Computed values

rev-vdW-DF2 gives the reaction MoO(OH)* → MoO* + OH* on Mo(110) a Mo-O distance in the transition state (breaking bond) of 2.48 Å, a magnitude of the transition state's imaginary frequency (rigid slab) of 61 cm-1, a net Bader charge on the adsorbate in the transition state of -1.23 e and a zero-point correction to the forward barrier of -0.02 eV.